DFT results

[PBEsol] Al3In5 (space group Amm2, orthorhombic): mean distance from In to its 12 nearest neighbours = 3.173 Å
[r2SCAN] Ti6AlIn2N3 (space group C2/m, monoclinic): mean distance from In to its 12 nearest neighbours = 2.988 Å, mean distance from Al to its 12 nearest neighbours = 2.982 Å